DFT results

intermetallic Ga2AlBi3 (100) [I-4m2, no. 119], 6.7 Å thick; MACE-MPA-0 (machine-learned potential); surface energy γ 0.30 J/m^2